Calculated properties

- YZnPS, two-dimensional (2D) nanosheet: GAM IP 6.10 eV
- WSSe (space group Pm, No. 6), two-dimensional (2D) nanosheet, 1 layer thick: rev-vdW-DF2 IP 5.60 eV
- ordered MgSe0.5Te0.5(11-20) surface (space group R-3m, No. 166), 6.0 Å thick film: r²SCAN IP 4.66 eV
- LiGeBiTe3 (space group P3m1), (11-20) surface, 6.4 Å film: LAK IP 4.84 eV
- ScSiSe3, sheet: SG4 IP 5.91 eV
- SnS (space group P4/nmm), (001) surface, 11.5 Å film: GGA-PBEsol IP 4.37 eV; vs lab value: SnS (Pnma): ionisation energy = 4.71 eV (single crystal, 300 K, XPS)
- Y2CF2 (space group P-3m1), (11-20) surface, 7.3 Å film: WC IP 2.64 eV
- ordered PtS0.75Se1.25, two-dimensional (2D) nanosheet: rev-vdW-DF2 (remark: doubtful) IP 5.71 eV
- Pt3TeSe5 (space group R3, No. 146), two-dimensional (2D) nanosheet, 1 layer thick: HSE06+D3(BJ) (remark: doubtful) IP 6.05 eV
- ScCuOS(100) surface (space group P4/nmm, No. 129), 3.6 Å thick film: GGA-PBEsol IP 4.52 eV
- YScIn2N4 (space group I-4m2), (100) surface, 7.1 Å film: HSE IP 4.26 eV
- ordered Hf0.25Zr0.75S2, two-dimensional (2D) nanosheet: DFT-LDA IP 6.62 eV
- Sn5S6(010) surface (space group C2/m, No. 12), 16.9 Å thick film: BEEF-vdW IP 5.19 eV
- KNaHg2Br6 (space group R-3), (11-20) surface, 10.7 Å film: GGA-PBEsol IP 6.83 eV
- CsF2 (space group I4/mmm), (001) surface, 14.2 Å film: GGA-PBEsol IP 7.19 eV
- HgPb2Br4(110) surface (space group C2/m, No. 12), 8.4 Å thick film: HSE IP 6.37 eV